DFT results

## IrCo₄Pt (P3̄m1), (101̄0) face, 4.5 Å film
r2SCAN meta-GGA results
surface energy: 2.24 J/m²